Crystal  Space group  System  Theory  Remark  Result
AuCoO2  R-3m  (11-20) surface, 10.0 Å film  HISS  doubtful: it includes the strain energy of another functional's geometry  surface energy γ 1.2 J m-2
Co4Fe3  -  (001) slab, thickness ≈ 10 Å, indexed as {100} in the underlying cubic cell, Mn substituted for the outermost Co  HSE06  -  vacuum work function 3.5 eV